{"compound": "BaSrSbCl", "space_group": "R3m", "method": "LDA", "theoretical band-gap energy [eV]": 0.9}